DFT results

crystal & space group & functional & remark & formation energy from the elements [eV atom⁻¹] \\
\hline
MoRuGe2 & P21, monoclinic & DFT-PBE & doubtful: it includes the strain energy of another functional's geometry & -0.10 \\